Simulation summary

Ni2Zr2Ge3 in Cmcm, (110) surface, 7.6 Å film by N12 -> DOS near EF (about ±0.2 eV) 0.711 states/eV per atom